We ran G0W0 from r2SCAN on Ba2In2Bi3 intermetallic [Cmcm] (start: r²SCAN) and found that its G0W0 electron lifetime at 2 eV is 9.7 fs, its λ_IMFP of electrons at an energy of 2 eV (G0W0) is 3.7 nm, its hot-hole lifetime at 2 eV (G0W0) is 4.5 fs, its G0W0 hole inelastic mean free path at 2 eV is 1.6 nm and its λ_IMFP of electrons at an energy of 5 eV (G0W0) is 0.8 nm.